Computed values

cubic K2O(110)/matlockite-type BaHBr(001)
functional: r²SCAN+rVV10 with HSE06 band edges
VBM of the film relative to the substrate: 1.37 eV
CBM of the film relative to the substrate: 0.501 eV

TiO2(101) (P42/mnm)/orthorhombic InPO4(010)
functional: r²SCAN+rVV10 with HSE06 band edges
VBM of the film relative to the substrate: 1.10 eV
CBM of the film relative to the substrate: -0.0512 eV

cubic GaAs(110)/orthorhombic ScAlN2(110) [wurtzite (10-10)]
functional: r²SCAN+rVV10 with HSE06 band edges
VBM of the film relative to the substrate: 1.83 eV
CBM of the film relative to the substrate: -1.07 eV

t-HfO2(100)/rhombohedral BaTiO3(11-20)
functional: r²SCAN+rVV10 with HSE06 band edges
VBM of the film relative to the substrate: -0.552 eV
CBM of the film relative to the substrate: 2.09 eV

Fm-3m LiCl(100) on Fm-3m MgO(100)
functional: r²SCAN+rVV10 with HSE06 band edges
VBM of the film relative to the substrate: -1.04 eV
CBM of the film relative to the substrate: 0.156 eV

cubic NaCl(100)/B3 BeTe(100)
functional: r²SCAN+rVV10 with HSE06 band edges
VBM of the film relative to the substrate: -4.66 eV
CBM of the film relative to the substrate: -0.361 eV

palmierite-type Ba3P2O8(0001)/trigonal Tm2O2S(0001)
functional: r²SCAN+rVV10 with HSE06 band edges
remark: 4f levels left out
VBM of the film relative to the substrate: -1.76 eV
CBM of the film relative to the substrate: 1.16 eV

P42/mnm ZnF2(101) on P21 Te2O5(001)
functional: r²SCAN+rVV10 with HSE06 band edges
VBM of the film relative to the substrate: -1.27 eV
CBM of the film relative to the substrate: 1.54 eV

hexagonal InGaO3(11-20)/tetragonal LaOBr(001)
functional: r²SCAN+rVV10 with HSE06 band edges
VBM of the film relative to the substrate: 1.06 eV
CBM of the film relative to the substrate: -0.667 eV

Fm-3m NaBr(110) on I4/mmm La2O2Te(103)
functional: r²SCAN+rVV10 with HSE06 band edges
VBM of the film relative to the substrate: -2.77 eV
CBM of the film relative to the substrate: -0.0510 eV

F-43m ZnS(110) on C2/c Y2MoO6(010), fit 3
functional: r²SCAN+rVV10 with HSE06 band edges
VBM of the film relative to the substrate: 1.54 eV
CBM of the film relative to the substrate: 1.61 eV

cubic BaF2(110)/cubic Xe(110), coincidence cell 2
functional: r²SCAN+rVV10 with HSE06 band edges
VBM of the film relative to the substrate: -0.419 eV
CBM of the film relative to the substrate: 1.45 eV

cubic CaO(100)/NaCl-type TbN(100)
functional: r²SCAN+rVV10 with HSE06 band edges
remark: 4f levels left out
VBM of the film relative to the substrate: -2.72 eV
CBM of the film relative to the substrate: 1.86 eV

P63mc ZnO(10-10) on R-3 ZnPtF6(01-12)
functional: r²SCAN+rVV10 with HSE06 band edges
VBM of the film relative to the substrate: 1.19 eV
CBM of the film relative to the substrate: -0.553 eV

B1 LiH(100)/hexagonal CdS(10-10)
functional: r²SCAN+rVV10 with HSE06 band edges
VBM of the film relative to the substrate: 0.210 eV
CBM of the film relative to the substrate: 1.98 eV

B1 MgO(100)/cubic HfO2(110), coincidence cell 2
functional: r²SCAN+rVV10 with HSE06 band edges
VBM of the film relative to the substrate: -0.436 eV
CBM of the film relative to the substrate: 0.825 eV

cubic NaBr(100)/cubic CsF(100)
functional: r²SCAN+rVV10 with HSE06 band edges
VBM of the film relative to the substrate: 2.17 eV
CBM of the film relative to the substrate: 0.160 eV

Fm-3m Li2Se(111) on P-3m1 MgI2(0001)
functional: r²SCAN+rVV10 with HSE06 band edges
VBM of the film relative to the substrate: 2.19 eV
CBM of the film relative to the substrate: 1.73 eV

trigonal SnS2(0001)/trigonal Tm2O2S(0001), coincidence cell 2
functional: r²SCAN+rVV10 with HSE06 band edges
remark: 4f levels left out
VBM of the film relative to the substrate: -1.47 eV
CBM of the film relative to the substrate: -3.32 eV

hexagonal BN(0001)/cubic BAs(111)B
functional: r²SCAN+rVV10 with HSE06 band edges
VBM of the film relative to the substrate: -2.01 eV
CBM of the film relative to the substrate: 1.75 eV

cubic RbF(100)/rhombohedral LiCoO2(10-14)
functional: r²SCAN+rVV10 with HSE06 band edges
VBM of the film relative to the substrate: -3.64 eV
CBM of the film relative to the substrate: -0.155 eV

P42/mnm MnF2(100) on P3221 SiO2(10-11), fit 2
functional: r²SCAN+rVV10 with HSE06 band edges
VBM of the film relative to the substrate: 2.31 eV
CBM of the film relative to the substrate: -0.741 eV

Fm-3m RbBr(100) on P21/m Zn3Mo2O9(101)
functional: r²SCAN+rVV10 with HSE06 band edges
VBM of the film relative to the substrate: 0.417 eV
CBM of the film relative to the substrate: 1.37 eV

tetragonal CaO2(001)/tetragonal SnO2(110)
functional: r²SCAN+rVV10 with HSE06 band edges
VBM of the film relative to the substrate: 2.01 eV
CBM of the film relative to the substrate: 4.27 eV